trigonal Hg2Cd2SSe3 (P3m1) | Stillinger-Weber (force field) | lowest optical phonon frequency at Γ (imaginary shown as negative) 37.37 1/cm
orthorhombic ordered W0.5Mo0.5Pt (Cmmm) | PET-OMAD-S (machine-learned potential) | lowest optical phonon frequency at Γ (imaginary shown as negative) 60.01 1/cm